Relaxed structures from a DFT study of interstitial Li at the Si core of the 90° Shockley partial in SiC (F-43m)

They can include metastable forms and reference structures, such as a clean host or a free molecule. Learned potentials proposed many of the starting structures, and made any amorphous part.

The defect in the dipole's cell (C288LiSi288, charge +2, net moment 1 μB), relaxed in r2SCAN:
577
Lattice="15.0888 -15.1411 0.0158 16.9147 15.1411 -0.0209 0 0 12.3218" pbc="T T T"
C 15.708 -12.927 0.012
Si 17.451 -12.281 0.014
C 12.055 -10.417 0.011
C 17.394 -10.397 0.01
Si 13.835 -9.78 0.011
C 8.444 -7.885 0.016
C 13.824 -7.884 0.007
Si 15.608 -7.255 0.006
C 15.646 -5.363 0.003
C 20.928 -5.379 0.005
Si 22.701 -4.783 0.021
Si 6.599 -4.712 0.009
C 22.753 -2.9 0.022
C 27.845 -2.917 0.007
C 6.519 -2.809 0.008
Si 2.854 -2.2 0.002
C 2.615 -0.311 0.036
Si 0.802 0.323 0.006
Si 6.022 0.386 0.011
C 16.279 2.212 -0.006
C 27.268 2.157 0.006
Si 29.043 2.827 -0.005
Si 12.84 2.911 -0.004
C 18.154 4.733 -0.001
C 23.549 4.681 0.028
C 12.871 4.771 0.003
Si 25.352 5.325 0.005
Si 14.635 5.383 0
Si 19.951 5.352 0.003
C 9.34 7.247 -0.004
C 14.637 7.257 0.004
C 19.966 7.251 0.002
Si 11.105 7.857 0.018
Si 16.401 7.888 -0.002
Si 21.755 7.879 0.006
C 11.082 9.717 0.046
C 16.361 9.774 -0.005
C 21.729 9.786 -0.003
Si 12.827 10.357 0.005
Si 18.122 10.404 -0.009
C 18.022 12.295 -0.016
Si 14.469 12.907 -0.018
Si 10.97 0.515 0.116
Si 23.545 2.753 0.064
Si 24.524 -2.323 0.169
C 25.057 -0.5 0.606
Si 8.905 0.581 1.112
C 26.59 -0.494 1.317
C 9.429 -2.749 1.449
C 13.053 -12.936 1.548
C 20.029 -10.361 1.533
Si 16.503 -9.769 1.549
C 11.132 -7.89 1.547
C 16.491 -7.884 1.546
C 21.775 -7.878 1.538
Si 12.932 -7.259 1.548
Si 23.546 -7.287 1.549
Si 18.26 -7.247 1.544
C 12.969 -5.355 1.546
C 18.292 -5.367 1.542
C 7.554 -5.301 1.545
Si 20.068 -4.751 1.544
Si 9.375 -4.686 1.506
Si 14.776 -4.732 1.544
C 20.149 -2.868 1.538
C 14.882 -2.837 1.544
Si 11.361 -2.159 1.518
Si 16.702 -2.204 1.536
C 22.171 -0.381 1.487
C 16.937 -0.317 1.522
Si 18.765 0.312 1.495
Si 30.171 0.311 1.514
C 3.258 2.229 1.538
C 13.652 2.221 1.537
C 18.961 2.2 1.526
C 8.462 2.344 1.464
Si 20.797 2.803 1.532
Si 4.97 2.919 1.519
Si 15.433 2.853 1.537
Si 10.218 2.974 1.52
C 15.496 4.737 1.54
C 20.847 4.709 1.542
C 26.244 4.664 1.539
C 10.225 4.809 1.536
Si 6.693 5.413 1.508
Si 11.996 5.392 1.541
Si 17.277 5.368 1.539
C 17.289 7.257 1.54
C 22.668 7.251 1.549
Si 13.75 7.877 1.546
Si 19.068 7.884 1.54
C 13.714 9.751 1.548
C 19.033 9.779 1.536
Si 15.461 10.395 1.536
Si 20.807 10.406 1.535
C 15.369 12.28 1.525
Si 17.103 12.929 1.525
C 16.89 14.821 1.523
Si 14.811 -12.295 1.553
C 14.738 -10.407 1.55
Si 11.132 -9.81 1.553
Si 7.546 -7.242 1.558
C 23.542 -5.443 1.558
Si 25.292 -4.835 1.624
C 3.781 -2.835 1.555
Si 21.925 -2.271 1.552
Si 26.965 -2.329 1.555
Si 5.526 -2.216 1.552
C 5.325 -0.268 1.624
C 11.767 -0.301 1.579
Si 3.459 0.347 1.568
Si 13.516 0.332 1.552
Si 26.269 2.724 1.552
Si 22.655 5.324 1.567
C 11.991 7.249 1.555
C 25.263 -2.994 1.714
C 24.384 2.107 1.656
Li 7.268 -0.8 1.899
Si 23.92 0.232 1.868
C 9.092 -0.285 2.873
C 29.279 -0.337 3.013
Si 21.342 0.269 3.017
Si 27.4 0.263 2.964
Si 7.578 2.964 3.011
C 7.579 4.808 3.042
C 15.715 -12.926 3.093
Si 17.458 -12.281 3.097
C 12.051 -10.424 3.09
C 17.395 -10.401 3.089
Si 13.833 -9.784 3.089
Si 19.145 -9.752 3.083
C 8.443 -7.887 3.096
C 13.824 -7.888 3.087
C 19.131 -7.884 3.083
Si 15.608 -7.257 3.086
Si 20.894 -7.268 3.08
Si 10.24 -7.243 3.085
C 15.647 -5.366 3.083
C 20.904 -5.414 3.084
C 10.262 -5.31 3.073
Si 22.67 -4.843 3.091
Si 12.088 -4.714 3.085
Si 17.434 -4.734 3.082
Si 6.657 -4.65 3.088
C 22.676 -3.018 3.088
C 27.848 -2.903 3.102
C 12.172 -2.809 3.093
C 17.536 -2.847 3.078
C 6.65 -2.655 3.077
Si 2.851 -2.201 3.1
Si 8.694 -2.168 3.059
Si 14.036 -2.195 3.087
Si 19.328 -2.222 3.076
C 2.631 -0.308 3.1
C 14.302 -0.31 3.104
C 19.546 -0.334 3.054
Si 0.817 0.325 3.077
Si 16.115 0.326 3.081
Si 10.878 0.353 3.07
C 11.017 2.239 3.053
C 16.286 2.212 3.076
C 21.658 2.157 3.095
C 27.244 2.162 3.065
C 5.817 2.372 3.074
Si 18.091 2.842 3.071
Si 29.031 2.817 3.062
Si 12.798 2.861 3.069
C 12.847 4.737 3.08
C 18.16 4.735 3.077
C 23.546 4.68 3.129
Si 25.352 5.322 3.087
Si 9.343 5.41 3.071
Si 14.622 5.366 3.079
Si 19.958 5.356 3.082
C 14.629 7.245 3.083
C 9.338 7.256 3.081
C 19.978 7.264 3.079
Si 11.108 7.852 3.1
Si 16.396 7.882 3.08
Si 21.772 7.899 3.085
C 11.091 9.701 3.128
C 16.359 9.769 3.077
C 21.765 9.831 3.074
Si 12.827 10.36 3.094
Si 18.12 10.403 3.075
C 18.02 12.294 3.068
Si 14.463 12.916 3.057
Si 23.534 2.754 3.185
Si 24.357 -2.347 3.266
Si 5.946 0.548 3.259
C 23.844 -0.513 3.731
Si 8.113 0.518 4.236
C 22.305 -0.502 4.403
C 26.734 -0.381 4.548
C 8.432 2.318 4.543
C 13.038 -12.94 4.624
Si 14.805 -12.3 4.631
C 14.734 -10.41 4.631
C 20.028 -10.354 4.635
Si 11.15 -9.787 4.631
Si 16.501 -9.772 4.63
C 11.142 -7.877 4.625
C 16.489 -7.887 4.627
C 21.778 -7.877 4.622
Si 12.937 -7.254 4.626
Si 18.258 -7.251 4.624
Si 23.547 -7.278 4.637
Si 7.544 -7.241 4.637
C 12.974 -5.354 4.622
C 18.287 -5.374 4.623
C 23.544 -5.427 4.644
C 7.553 -5.299 4.632
Si 20.062 -4.765 4.622
Si 9.374 -4.693 4.63
Si 14.779 -4.733 4.623
C 20.136 -2.892 4.619
C 3.813 -2.828 4.624
C 9.433 -2.755 4.649
C 14.887 -2.841 4.623
Si 21.908 -2.328 4.61
Si 26.959 -2.272 4.632
Si 16.704 -2.205 4.619
Si 5.578 -2.147 4.633
C 16.937 -0.318 4.619
Si 13.461 0.346 4.634
Si 18.746 0.316 4.601
Si 30.149 0.308 4.573
C 3.255 2.233 4.628
C 13.632 2.222 4.617
C 18.948 2.205 4.615
Si 20.778 2.819 4.62
Si 26.339 2.804 4.638
Si 4.968 2.932 4.631
Si 10.188 2.91 4.582
Si 15.429 2.852 4.614
C 15.492 4.735 4.619
C 20.84 4.72 4.627
C 26.28 4.709 4.622
C 10.213 4.766 4.605
Si 22.648 5.337 4.649
Si 6.697 5.41 4.595
Si 11.984 5.375 4.62
Si 17.277 5.366 4.617
C 11.986 7.235 4.636
C 17.29 7.256 4.619
C 22.665 7.259 4.63
Si 13.747 7.868 4.625
Si 19.071 7.885 4.62
C 13.715 9.741 4.627
C 19.039 9.781 4.613
Si 15.46 10.395 4.616
Si 20.815 10.419 4.615
C 15.368 12.285 4.604
Si 17.104 12.93 4.606
C 16.889 14.823 4.589
Si 25.301 -4.824 4.683
C 25.278 -2.974 4.739
Si 11.322 -2.172 4.652
C 5.174 -0.279 4.716
C 11.574 -0.279 4.672
Si 3.408 0.344 4.666
C 24.558 2.141 4.741
Si 24.988 0.258 4.954
C 7.895 -0.282 5.979
Si 21.516 0.259 6.047
Si 8.338 -2.158 6.112
C 19.634 -0.338 6.101
C 29.361 -0.341 6.128
Si 27.566 0.262 6.082
C 21.69 2.157 6.137
C 11.046 2.332 6.147
Si 7.585 2.945 6.1
C 7.58 4.791 6.129
Si 9.344 5.393 6.145
C 18.032 12.298 6.147
Si 14.468 12.907 6.144
C 15.709 -12.926 6.174
Si 17.452 -12.279 6.179
C 12.055 -10.417 6.173
C 17.394 -10.395 6.171
Si 13.835 -9.78 6.172
Si 19.143 -9.734 6.168
C 8.444 -7.883 6.178
C 13.824 -7.884 6.168
C 19.137 -7.866 6.165
Si 10.244 -7.253 6.168
Si 15.608 -7.255 6.167
Si 20.906 -7.25 6.162
C 15.646 -5.364 6.165
C 20.928 -5.38 6.166
C 10.276 -5.337 6.157
Si 22.701 -4.784 6.182
Si 6.604 -4.7 6.172
Si 12.096 -4.726 6.164
Si 17.435 -4.734 6.163
C 22.753 -2.9 6.183
C 27.844 -2.918 6.168
C 6.537 -2.795 6.165
C 12.2 -2.827 6.165
C 17.54 -2.845 6.16
Si 2.872 -2.197 6.177
Si 14.042 -2.203 6.163
Si 19.34 -2.22 6.151
C 2.615 -0.308 6.203
C 14.283 -0.315 6.161
Si 0.803 0.323 6.17
Si 16.098 0.325 6.15
Si 6.051 0.388 6.203
Si 10.971 0.506 6.24
C 16.275 2.212 6.156
C 27.268 2.156 6.167
C 5.875 2.266 6.152
Si 18.083 2.844 6.153
Si 23.545 2.754 6.226
Si 29.042 2.827 6.156
Si 12.825 2.901 6.154
C 18.153 4.734 6.16
C 23.549 4.681 6.189
C 12.858 4.759 6.162
Si 25.352 5.326 6.166
Si 14.629 5.378 6.16
Si 19.952 5.354 6.165
C 9.34 7.241 6.157
C 14.634 7.253 6.165
C 19.968 7.255 6.162
Si 11.104 7.854 6.179
Si 16.4 7.887 6.16
Si 21.757 7.885 6.168
C 11.081 9.714 6.207
C 16.363 9.774 6.156
C 21.735 9.793 6.157
Si 12.827 10.355 6.166
Si 18.127 10.407 6.154
Si 24.523 -2.323 6.33
C 25.057 -0.5 6.767
Si 8.742 0.521 7.416
C 26.59 -0.494 7.477
C 9.41 -2.742 7.62
C 22.172 -0.382 7.648
C 8.441 2.319 7.637
C 13.053 -12.937 7.709
Si 14.811 -12.295 7.714
C 14.738 -10.407 7.711
C 20.031 -10.363 7.695
Si 11.131 -9.81 7.714
Si 16.503 -9.769 7.711
C 11.132 -7.891 7.71
C 16.492 -7.884 7.707
C 21.776 -7.881 7.699
Si 12.932 -7.26 7.71
Si 23.546 -7.29 7.71
Si 7.544 -7.239 7.72
Si 18.261 -7.247 7.706
C 12.969 -5.355 7.709
C 18.293 -5.368 7.704
C 23.542 -5.445 7.718
C 7.55 -5.299 7.708
Si 20.068 -4.751 7.705
Si 9.367 -4.679 7.675
Si 14.776 -4.734 7.706
C 20.15 -2.868 7.699
C 3.83 -2.811 7.717
C 14.882 -2.839 7.707
Si 21.926 -2.271 7.713
Si 26.964 -2.33 7.715
Si 11.325 -2.173 7.685
Si 16.702 -2.206 7.698
Si 5.612 -2.148 7.731
C 11.696 -0.297 7.732
C 16.934 -0.319 7.683
Si 3.473 0.35 7.73
Si 13.494 0.343 7.705
Si 18.765 0.312 7.656
Si 30.17 0.311 7.674
C 3.262 2.232 7.699
C 13.637 2.223 7.696
C 18.96 2.2 7.686
Si 26.268 2.724 7.713
Si 20.797 2.804 7.693
Si 4.977 2.915 7.687
Si 10.201 2.95 7.695
Si 15.428 2.854 7.697
C 15.492 4.737 7.7
C 20.846 4.709 7.702
C 26.244 4.664 7.7
C 10.216 4.79 7.697
Si 22.654 5.325 7.728
Si 6.695 5.408 7.671
Si 11.989 5.383 7.705
Si 17.276 5.369 7.7
C 11.987 7.241 7.716
C 17.29 7.259 7.7
C 22.667 7.252 7.71
Si 13.748 7.873 7.707
Si 19.072 7.89 7.701
C 13.713 9.748 7.708
C 19.043 9.788 7.697
Si 15.461 10.394 7.697
Si 20.821 10.428 7.697
C 15.37 12.279 7.685
Si 17.106 12.929 7.686
C 16.887 14.82 7.683
Si 25.292 -4.837 7.785
C 5.351 -0.256 7.783
C 24.384 2.106 7.817
C 25.263 -2.995 7.875
Si 23.921 0.231 8.03
C 9.092 -0.284 9.092
Si 27.4 0.263 9.124
Si 19.145 -9.753 9.245
C 13.825 -7.889 9.248
C 19.131 -7.885 9.244
Si 15.608 -7.257 9.247
Si 20.894 -7.269 9.241
Si 10.238 -7.242 9.246
C 15.647 -5.367 9.244
C 20.904 -5.415 9.244
C 10.259 -5.308 9.234
Si 12.084 -4.712 9.246
Si 17.434 -4.735 9.243
C 22.676 -3.019 9.249
C 17.537 -2.847 9.239
Si 2.864 -2.2 9.249
Si 14.026 -2.198 9.245
Si 19.329 -2.223 9.236
Si 8.594 -2.122 9.191
C 19.546 -0.335 9.214
C 29.278 -0.337 9.173
Si 0.818 0.324 9.234
Si 16.105 0.327 9.236
Si 21.342 0.269 9.178
C 11.014 2.239 9.224
C 16.282 2.212 9.233
C 27.243 2.162 9.226
C 5.823 2.353 9.238
Si 18.089 2.842 9.23
Si 29.031 2.816 9.223
Si 12.794 2.862 9.238
Si 7.572 2.961 9.195
C 12.845 4.736 9.243
C 18.158 4.735 9.237
C 7.58 4.805 9.207
Si 25.352 5.322 9.248
Si 9.342 5.406 9.235
Si 14.621 5.366 9.242
Si 19.957 5.356 9.242
C 14.629 7.245 9.245
C 9.338 7.253 9.242
C 19.977 7.264 9.24
Si 16.397 7.883 9.241
Si 21.771 7.9 9.246
C 16.36 9.77 9.237
C 21.763 9.828 9.237
Si 18.123 10.405 9.234
C 18.026 12.295 9.226
Si 14.463 12.916 9.216
C 15.715 -12.927 9.253
Si 17.459 -12.282 9.258
C 12.051 -10.425 9.251
C 17.395 -10.401 9.25
Si 13.833 -9.785 9.25
C 8.443 -7.887 9.257
Si 22.67 -4.843 9.251
Si 6.651 -4.649 9.255
C 27.847 -2.904 9.262
C 12.162 -2.805 9.25
C 6.649 -2.67 9.255
C 2.627 -0.307 9.252
C 14.275 -0.31 9.256
Si 10.862 0.358 9.266
C 21.658 2.156 9.255
Si 23.534 2.754 9.346
C 23.546 4.68 9.289
Si 11.108 7.85 9.262
C 11.091 9.699 9.289
Si 12.826 10.359 9.254
Si 24.357 -2.347 9.427
Si 6.003 0.508 9.385
C 23.844 -0.514 9.892
Si 8.097 0.515 10.44
C 22.305 -0.502 10.564
C 26.734 -0.381 10.709
Si 30.149 0.308 10.732
C 8.44 2.319 10.722
C 16.89 14.823 10.747
C 13.038 -12.94 10.785
Si 14.805 -12.301 10.791
C 14.734 -10.411 10.791
C 20.028 -10.359 10.794
Si 11.15 -9.787 10.791
Si 16.501 -9.773 10.79
C 11.142 -7.878 10.784
C 16.489 -7.887 10.788
C 21.777 -7.876 10.782
Si 12.937 -7.254 10.786
Si 18.258 -7.252 10.784
Si 23.547 -7.278 10.797
Si 7.544 -7.243 10.798
C 12.973 -5.354 10.781
C 18.288 -5.374 10.784
C 23.544 -5.427 10.804
C 7.551 -5.305 10.794
Si 20.062 -4.764 10.783
Si 25.301 -4.824 10.843
Si 9.367 -4.682 10.785
Si 14.779 -4.732 10.782
C 20.136 -2.892 10.78
C 3.806 -2.833 10.786
C 14.886 -2.841 10.778
C 9.408 -2.743 10.781
Si 21.908 -2.328 10.771
Si 26.959 -2.272 10.792
Si 5.569 -2.153 10.787
Si 11.306 -2.161 10.81
Si 16.702 -2.205 10.777
C 5.163 -0.285 10.849
C 11.586 -0.273 10.846
C 16.932 -0.318 10.773
Si 3.409 0.339 10.81
Si 13.45 0.344 10.802
Si 18.743 0.316 10.758
C 3.253 2.23 10.788
C 13.64 2.223 10.777
C 18.947 2.205 10.774
Si 20.777 2.818 10.78
Si 26.339 2.804 10.798
Si 4.97 2.921 10.786
Si 10.199 2.913 10.762
Si 15.43 2.851 10.775
C 15.494 4.736 10.779
C 20.839 4.719 10.787
C 26.28 4.709 10.783
C 10.215 4.771 10.769
Si 22.647 5.336 10.809
Si 6.694 5.411 10.757
Si 11.987 5.377 10.786
Si 17.277 5.366 10.778
C 11.987 7.237 10.798
C 17.29 7.255 10.78
C 22.664 7.257 10.791
Si 13.748 7.87 10.787
Si 19.069 7.883 10.78
C 13.716 9.742 10.787
C 19.036 9.779 10.774
Si 15.46 10.396 10.776
Si 20.811 10.415 10.774
C 15.367 12.285 10.762
Si 17.104 12.93 10.761
C 25.278 -2.974 10.9
C 24.557 2.14 10.902
Si 24.988 0.258 11.115
Si 8.335 -2.168 12.246
C 7.827 -0.283 12.172
Si 21.515 0.26 12.207
Si 27.566 0.262 12.243
Si 19.143 -9.735 12.325
C 19.136 -7.866 12.325
Si 10.244 -7.252 12.325
Si 20.905 -7.249 12.323
C 10.277 -5.336 12.31
Si 12.096 -4.724 12.321
Si 17.434 -4.733 12.323
C 12.202 -2.828 12.316
C 17.538 -2.843 12.319
Si 14.044 -2.199 12.319
Si 19.339 -2.22 12.311
C 14.297 -0.314 12.318
C 19.631 -0.337 12.26
C 29.362 -0.34 12.289
Si 16.1 0.325 12.308
C 21.69 2.157 12.297
C 5.872 2.265 12.314
C 11.086 2.359 12.311
Si 18.084 2.844 12.314
Si 7.585 2.953 12.266
C 7.577 4.799 12.29
Si 9.345 5.399 12.307
